BeAlGaTe4 (beryllium aluminum gallium telluride) (P1), (2,2) superlattice | PET-OMat-S+D3(BJ) (machine-learned potential) | K0 40 GPa
In2Ga2AsPSb2 (P2), (1,1) superlattice | DFT (PBEsol) | K0 55 GPa
NbMoAs2 (niobium molybdenum arsenide) (C2), (3,3) superlattice | PET-MAD-S 1.6 (machine-learned potential) | K0 161 GPa
ZrNbVMn intermetallic (P4/mmm), (1,1) superlattice | MACE-MPA-0 (machine-learned potential) | K0 152 GPa
ordered La2Se1.5S1.5 (P-1), (2,2) superlattice | PET-OMat-S (machine-learned potential) | K0 55 GPa
PdAuSn8 (C222), 1 + 1 superlattice | PET-MAD-S 1.6 (machine-learned potential) | K0 54 GPa
molybdenum monoarsenide (I41md) | PET-MAD-S 1.6 (machine-learned potential) | K0 168 GPa
LaCuHgAu intermetallic (C2/m), (2,2) superlattice | PET-MAD-S 1.6 (machine-learned potential) | K0 72 GPa
GeS2 (I-42d) | PET-OMat-S (machine-learned potential) | K0 21 GPa [experiment: GeS2 (amorphous): bulk modulus 13.5 GPa]
cubic indium nitride | SevenNet-0 (machine-learned potential) | K0 116 GPa [experiment: InN (wurtzite, P63mc): bulk modulus 139 GPa (from measured elastic constants)]
Pd2S (P63/mmc) | r2SCAN meta-GGA | K0 145 GPa
TaCoNiAl intermetallic (F-43m), (1,1) superlattice | DFT (PBEsol) | K0 218 GPa
W2IrRh intermetallic (Pmma), (1,1) superlattice | PET-OMat-S (machine-learned potential) | K0 295 GPa
Y2NiRh intermetallic (Pmmn), (2,2) superlattice | DFT (PBEsol) | K0 90 GPa
Co4NiPt intermetallic (P21/m), (4,4) superlattice | SevenNet-0 (machine-learned potential) | K0 206 GPa
Co8NiPd intermetallic (Pmmm), (1,1) superlattice | EAM (force field) | K0 175 GPa
RhIn2 intermetallic (P4/mmm) | SevenNet-0 (machine-learned potential) | K0 91 GPa
CaZnP (C2/m) | PET-OMat-S (machine-learned potential) | K0 56 GPa
Mg4Ru2CuAg intermetallic (P4/mmm), (1,1) superlattice | HSE12s | K0 101 GPa
Sc4AuCuAgCd (R-3m), (2,2) superlattice | SevenNet-0 (machine-learned potential) | K0 81 GPa
Sb2As5P5 (Pm), (1,1) superlattice | PET-OMAD-S (machine-learned potential) | K0 38 GPa
NiO (P42/mmc) | MACE-MPA-0 (machine-learned potential) | K0 82 GPa [experiment: NiO (phase not stated): bulk modulus 199 GPa (298 K, isothermal)]
Cs2CAs2 (C2/m) | PET-OMAD-S (machine-learned potential) | K0 11 GPa
RhPtAg (P2/m), 1 + 1 superlattice | HSE06 hybrid DFT | K0 181 GPa
Ti3MoCu2 intermetallic (P4/mmm) | DFT (PBEsol) | K0 152 GPa
TaCoMo intermetallic (P-4m2), (2,2) superlattice | EAM (force field) | K0 186 GPa
Sc3CuPt intermetallic (P2/m), (1,1) superlattice | PET-MAD-S 1.6 (machine-learned potential) | K0 88 GPa
V3Cr3Sn2 intermetallic (R32), (1,1) superlattice | SevenNet-0 (machine-learned potential) | K0 160 GPa
ScInTe2 (scandium indium telluride) (P-6m2), (2,2) superlattice | PET-OMat-S (machine-learned potential) | K0 14 GPa
MgPb2SnSe2S2 (P21/m), (2,2) superlattice | MACE-MPA-0 (machine-learned potential) | K0 43 GPa
AgGa3AsPSe2 (Pmm2), 1 + 1 superlattice | PET-MAD-S 1.6 (machine-learned potential) | K0 61 GPa
YbPtPb2 intermetallic (P4/mmm) | MACE-MPA-0 (machine-learned potential) | K0 55 GPa